Formula & Method & Remark & Height h of Nb above the top atoms of the bare surface [Å] & Nb displacement from the ideal lattice site [Å] & Minimum Nb–N interatomic distance [Å] & Minimum Nb–Ti interatomic distance [Å] & Bader charge on Nb [e] & Maximum host-atom displacement [Å] \\
\hline
single Nb_Ti substitution 2.2 Å below the (100) surface of TiN & rev-vdW-DF2 & run without spin, though it may be magnetic & -2.17 & 0.03 & 2.16 & 2.93 & 1.64 & 0.09 \\